Computed values

- cubic Sc-Cu-Zn-Al compound ScCuZnAl (F-43m, no. 216): DFT-PBEsol lowest ω_opt(Γ) (< 0 if imaginary) 130.8 cm-1
- elpasolite Rb2KYF6 (Fm-3m, no. 225): SevenNet-0 (machine-learned potential) lowest ω_opt(Γ) (< 0 if imaginary) -90.45 cm-1
- orthorhombic tantalum lead carbide (Ta3PbC) (Cmcm, no. 63): DFT-HSE06 lowest ω_opt(Γ) (< 0 if imaginary) 75.21 cm-1
- cubic scandium titanium telluride (Sc4TiTe3) (Pm-3m, no. 221): MACE-MPA-0 (machine-learned potential) lowest ω_opt(Γ) (< 0 if imaginary) -119.1 cm-1
- rhombohedral Y-V-Ni-Sn compound YVNi2Sn2 (R3m, no. 160): MACE-MPA-0 (machine-learned potential) lowest ω_opt(Γ) (< 0 if imaginary) 75.45 cm-1
- tetragonal calcium silver telluride (CaAgTe2) (P4/mmm, no. 123): SevenNet-l3i5 (machine-learned potential) lowest ω_opt(Γ) (< 0 if imaginary) -25.78 cm-1
- NaAg2YCl6 (R3): DFT-PBEsol lowest ω_opt(Γ) (< 0 if imaginary) 41.14 cm-1, average electronic part of the relative permittivity 3.612, static refractive index n(0) averaged over directions 1.901, Δn (ne − no) -0.005
- tetragonal strontium molybdenum iron phosphide (SrMoFeP2) (I-4m2, no. 119): DFT-HSE06 lowest ω_opt(Γ) (< 0 if imaginary) 91.81 cm-1
- orthorhombic La4Y4SnGe3N2 (Amm2, no. 38): MACE-MPA-0 (machine-learned potential) lowest ω_opt(Γ) (< 0 if imaginary) 32.31 cm-1
- tetragonal ScRhGeAl4 (P4/mmm, no. 123): PET-OMat-S (machine-learned potential) lowest ω_opt(Γ) (< 0 if imaginary) 120.0 cm-1
- ThCr2Si2-type BaPd2As2, 4.5 GPa: PET-OMAD-S (machine-learned potential) lowest ω_opt(Γ) (< 0 if imaginary) 23.52 cm-1
- orthorhombic La-Ni-Ag compound La2Ni2Ag (Cmmm, no. 65): MACE-MPA-0 (machine-learned potential) lowest ω_opt(Γ) (< 0 if imaginary) 53.82 cm-1
- monoclinic tantalum tin oxide (Ta3SnO8) (P2, no. 3): PET-OMat-S (machine-learned potential) lowest ω_opt(Γ) (< 0 if imaginary) 88.87 cm-1
- ScAl3BN5 (R3m): PET-OMAD-S (machine-learned potential) lowest ω_opt(Γ) (< 0 if imaginary) -46.72 cm-1
- cubic lithium cadmium silicide (Li2CdSi) (Fm-3m, no. 225): DFT (LDA) lowest ω_opt(Γ) (< 0 if imaginary) 142.6 cm-1
- CsPdO6Br (P312): DFT-PBEsol lowest ω_opt(Γ) (< 0 if imaginary) 53.46 cm-1, average electronic part of the relative permittivity 5.070, static refractive index n(0) averaged over directions 2.252